1. dissociative ionization of gaseous SnF(OH)3 to SnF(OH)2⁺ + OH + 2e⁻ by electron impact: r2SCAN-D4//ωB97X-D3(BJ) (remark: not checked against measurements) thermodynamic threshold (T = 0 K) 12.28 eV